Calculated properties

CsCl-type CoSi (Pm-3m) was studied in PBE, where its density of states N(E) averaged over approximately EF ± 0.2 eV equals 0.854 states/eV per atom, its degree of spin polarisation around EF equals -56.96 % and its highest spin moment of any atom equals 0.534 μ_B. Within MS2, NiPt2CoSi4 (Pm, #6) (lattice parameters set to CoPt2NiGe4 values) is found to have a density of states N(E) averaged over approximately EF ± 0.2 eV of 0.352 states/eV per atom. Within PBE, Ga2Cr3V3 (Pmm2, #25) (sheared by +3.38% between the [001] and [010] axes) is found to have a density of states N(E) averaged over approximately EF ± 0.2 eV of 1.024 states/eV per atom, an elastic strain energy of 3.114 meV/atom and a shearing stress of 2.347 GPa. Within PW91, Ta2NbN3 (P-6) (remark: doubtful) is found to have a density of states N(E) averaged over approximately EF ± 0.2 eV of 0.110 states/eV per atom. ScTe2Sb3Se (R3m, #160) was studied in LDA (remark: doubtful), where its density of states N(E) averaged over approximately EF ± 0.2 eV equals 0.165 states/eV per atom. ReVHf (Imma, #74) (sheared by +4.5% between the [001] and [100] axes) was studied in PBEsol, where its density of states N(E) averaged over approximately EF ± 0.2 eV equals 0.517 states/eV per atom, its elastic strain energy equals 10.90 meV/atom and its shearing stress equals 4.790 GPa. Pd3Co3Fe2 (P4mm, #99) was studied in PBE, where its density of states N(E) averaged over approximately EF ± 0.2 eV equals 0.769 states/eV per atom, its degree of spin polarisation around EF equals -56.24 % and its highest spin moment of any atom equals 2.983 μ_B. TaScB2 (Pmn21, #31) ([010] axis strained uniaxially by -1.5%) was studied in LDA, where its density of states N(E) averaged over approximately EF ± 0.2 eV equals 0.524 states/eV per atom. MoTi (Cmmm, #65) ((001) plane strained biaxially by -0.5%) was studied in AM05, where its density of states N(E) averaged over approximately EF ± 0.2 eV equals 1.218 states/eV per atom, its Fermi velocity averaged over the Fermi surface equals 4.424 10⁵ m/s, its elastic strain energy equals 1.030 meV/atom and its mean in-plane stress (negative in compression) equals -1.217 GPa. Within WC, Hg3ZnTe4 (Cmmm) is found to have a density of states N(E) averaged over approximately EF ± 0.2 eV of 0.424 states/eV per atom. NiCe2Si3 (P-6m2, #187) ([11-20] axis strained uniaxially by +3%) was studied in PBEsol (remark: doubtful), where its density of states N(E) averaged over approximately EF ± 0.2 eV equals 1.035 states/eV per atom. VSi2 (Cmcm, #63) was studied in WC, where its density of states N(E) averaged over approximately EF ± 0.2 eV equals 0.562 states/eV per atom. CoPd (R-3m) was studied in PW91, where its density of states N(E) averaged over approximately EF ± 0.2 eV equals 1.179 states/eV per atom, its Fermi velocity averaged over the Fermi surface equals 3.334 10⁵ m/s, its degree of spin polarisation around EF equals -76.30 %, its highest spin moment of any atom equals 1.881 μ_B and its total-energy difference E − E_P-6m2 equals 4.71 meV/atom. When CoPd (phase not stated) is measured, the ordered moment is 2 μB (for Co, neutron diffraction). Within PW91, Zr3CN (R-3, #148) is found to have a density of states N(E) averaged over approximately EF ± 0.2 eV of 0.733 states/eV per atom. PbGe9 (Imm2, #44) ([100] axis strained by -4.5%, remaining dimensions unchanged) was studied in LAK, where its density of states N(E) averaged over approximately EF ± 0.2 eV equals 0.051 states/eV per atom. L12 NiAu3 (Pm-3m) (+3% uniaxial strain along [110]) was studied in RPBE (remark: doubtful), where its density of states N(E) averaged over approximately EF ± 0.2 eV equals 0.606 states/eV per atom and its Fermi velocity averaged over the Fermi surface equals 5.100 10⁵ m/s. Within WC, LaPt (Cmcm) is found to have a density of states N(E) averaged over approximately EF ± 0.2 eV of 0.726 states/eV per atom and a Fermi velocity averaged over the Fermi surface of 5.490 10⁵ m/s. TiSi (Cmmm, #65) ((001) plane strained biaxially by +1%) was studied in WC, where its density of states N(E) averaged over approximately EF ± 0.2 eV equals 0.584 states/eV per atom. Within WC, TaHfC2 (P4/mmm, #123) is found to have a density of states N(E) averaged over approximately EF ± 0.2 eV of 0.268 states/eV per atom and a Fermi velocity averaged over the Fermi surface of 7.965 10⁵ m/s. Cu2NCl (P-4m2, #115) was studied in r2SCAN+rVV10, where its density of states N(E) averaged over approximately EF ± 0.2 eV equals 0.439 states/eV per atom and its Fermi velocity averaged over the Fermi surface equals 3.613 10⁵ m/s. WMo3N4 (P-3m1) (+1.5% biaxial strain in the (0001) plane) was studied in PW91, where its density of states N(E) averaged over approximately EF ± 0.2 eV equals 0.395 states/eV per atom. InNiPd (P4/nmm, #129) was studied in PBEsol, where its density of states N(E) averaged over approximately EF ± 0.2 eV equals 0.568 states/eV per atom, its orientationally averaged unscreened plasma frequency equals 5.398 eV, its ab-plane unscreened plasma frequency equals 5.232 eV, its free-carrier plasma energy in the c direction equals 5.715 eV, its mean ρ0 × λ over crystal directions equals 9.804 10⁻¹⁶ Ω m² and its resistivity–mean free path product in the basal plane equals 10.27 10⁻¹⁶ Ω m². Within PBEsol, MoSi4C5 (P3m1, #156) is found to have a density of states N(E) averaged over approximately EF ± 0.2 eV of 0.164 states/eV per atom. Within PBEsol, PbTiS3 (Pm-3m) (at 3 GPa) is found to have a density of states N(E) averaged over approximately EF ± 0.2 eV of 0.319 states/eV per atom. Within PBE, Ga2Ta3 (P4/mbm, #127) is found to have a density of states N(E) averaged over approximately EF ± 0.2 eV of 0.327 states/eV per atom. L12 FeNi3 was studied in LDA (remark: doubtful), where its density of states N(E) averaged over approximately EF ± 0.2 eV equals 0.826 states/eV per atom. NiPdIr2Si4 (Pm, #6) (sheared by +4.5% between the [100] and [010] axes) was studied in PBE, where its density of states N(E) averaged over approximately EF ± 0.2 eV equals 0.264 states/eV per atom, its elastic strain energy equals 7.615 meV/atom and its shearing stress equals 3.780 GPa. Within PBEsol, NiFe5 (P-6m2, #187) (lattice parameters set to Ru5Ni values) is found to have a density of states N(E) averaged over approximately EF ± 0.2 eV of 1.463 states/eV per atom, a degree of spin polarisation around EF of -75.90 % and a highest spin moment of any atom of 2.730 μ_B. Within PBEsol, Ge2N2O (I4/mmm) (at 4.5 GPa) is found to have a density of states N(E) averaged over approximately EF ± 0.2 eV of 0.122 states/eV per atom. Within PBE, Mo4W3 (R3m, #160) is found to have a density of states N(E) averaged over approximately EF ± 0.2 eV of 0.543 states/eV per atom. Within rev-vdW-DF2, VWSe2Te2 (P-6m2, #187) is found to have a density of states N(E) averaged over approximately EF ± 0.2 eV of 0.338 states/eV per atom, a degree of spin polarisation around EF of -20.21 % and a highest spin moment of any atom of 0.798 μ_B. Within LDA, PdY2O4 (I4/mmm, #139) is found to have a density of states N(E) averaged over approximately EF ± 0.2 eV of 0.285 states/eV per atom.